DFT results

Q: What does RPBE give for W grain-boundary diffusion in the (20-21)[1-210] symmetric tilt GB of HCP Ru (remark: the same calculation in r2SCAN missed its lab check)?
A: The Em of the W–vacancy complex on Ru sites, ∥ [1-210] is 1.21 eV and the Em of the W–vacancy complex on Ru sites, ∥ [10-1-4] is 2.37 eV.